{"formula": "Pt₈Mn", "sg": "I4/mmm, #139", "case": "sheared by +6.75% between the [100] and [001] axes", "xc": "MACE-MPA-0 (machine-learned potential)", "lowest optical phonon at the zone centre (negative if imaginary) [cm⁻¹]": 75.31}
{"formula": "IrC", "sg": "P6₃/mmc, #194", "case": "fixed IrB cell", "xc": "MACE-MPA-0 (machine-learned potential)", "lowest optical phonon at the zone centre (negative if imaginary) [cm⁻¹]": -802.0}
{"formula": "HgS", "sg": "R3m, #160", "xc": "DFT-r2SCAN", "lowest optical phonon at the zone centre (negative if imaginary) [cm⁻¹]": 19.00, "mean lattice thermal conductivity at 300 K [W/(m K)]": 0.879, "lattice thermal conductivity across the c axis at 300 K [W/(m K)]": 0.892, "mean lattice thermal conductivity at 300 K with a single isotope of each element [W/(m K)]": 0.881}
{"formula": "SnHfTi₂", "sg": "Cmcm, #63", "xc": "PET-OMat-S (machine-learned potential)", "lowest optical phonon at the zone centre (negative if imaginary) [cm⁻¹]": 82.69}
{"formula": "cubic double perovskite TaAlSr₂O₆", "xc": "BEEF-vdW", "lowest optical phonon at the zone centre (negative if imaginary) [cm⁻¹]": 29.65}
{"formula": "CrSi₂", "sg": "Fddd, #70", "case": "(001) biaxial strain, ε = +1%", "xc": "DFT-r2SCAN", "lowest optical phonon at the zone centre (negative if imaginary) [cm⁻¹]": 184.7}
{"formula": "Zn₄HgSe₂Te₃", "sg": "R3m, #160", "case": "uniaxial strain ε = -2.4% along [11-20]", "xc": "Stillinger-Weber (force field)", "lowest optical phonon at the zone centre (negative if imaginary) [cm⁻¹]": 29.20}
{"formula": "Al₄P₂AsSb", "sg": "Pmm2, #25", "case": "1.5 GPa", "xc": "DFT-PBEsol", "lowest optical phonon at the zone centre (negative if imaginary) [cm⁻¹]": 64.67, "mean lattice thermal conductivity at 300 K [W/(m K)]": 27.55, "mean lattice thermal conductivity at 300 K with a single isotope of each element [W/(m K)]": 27.91}
{"formula": "SiCl3", "sg": "R-3", "case": "at 6 GPa", "xc": "PET-OMAD-S+D3(BJ) (machine-learned potential)", "lowest optical phonon at the zone centre (negative if imaginary) [cm⁻¹]": 66.32}
{"formula": "SrLi₂GeS₄", "sg": "I-42m, #121", "xc": "DFT-PBEsol", "lowest optical phonon at the zone centre (negative if imaginary) [cm⁻¹]": 103.3, "mean lattice thermal conductivity at 300 K [W/(m K)]": 3.029, "lattice thermal conductivity across the c axis at 300 K [W/(m K)]": 3.183, "lattice thermal conductivity along the c axis at 300 K [W/(m K)]": 2.719, "mean lattice thermal conductivity at 300 K with a single isotope of each element [W/(m K)]": 3.067}
{"formula": "Nb₃Zr₄", "sg": "I4/mmm, #139", "xc": "DFT-r2SCAN", "lowest optical phonon at the zone centre (negative if imaginary) [cm⁻¹]": 49.59}
{"formula": "Cs₄Br₂IClF₄", "sg": "Amm2, #38", "xc": "DFT-PBEsol", "lowest optical phonon at the zone centre (negative if imaginary) [cm⁻¹]": 31.63, "mean electronic relative permittivity": 2.943, "long-wavelength refractive index (mean over directions)": 1.715}
{"formula": "Mo₃Co", "sg": "Immm, #71", "xc": "DFT-PBEsol", "lowest optical phonon at the zone centre (negative if imaginary) [cm⁻¹]": 124.5}
{"formula": "Cu₂ZrY", "sg": "Fm-3m, #225", "xc": "DFT-PBEsol", "lowest optical phonon at the zone centre (negative if imaginary) [cm⁻¹]": 88.16}
{"formula": "CdHgC₄N₄S₄", "sg": "I-4, #82", "observed": "refractive index = 1.9543 (single crystal, at 706.5 nm, in the basal plane, 293 K)", "xc": "DFT-r2SCAN", "lowest optical phonon at the zone centre (negative if imaginary) [cm⁻¹]": 28.89, "mean electronic relative permittivity": 3.424, "long-wavelength refractive index (mean over directions)": 1.850, "birefringence (extraordinary less ordinary index)": -0.208}
{"formula": "Sb2CrO2S3", "sg": "I4/mmm", "xc": "SevenNet-0 (machine-learned potential)", "lowest optical phonon at the zone centre (negative if imaginary) [cm⁻¹]": -141.4}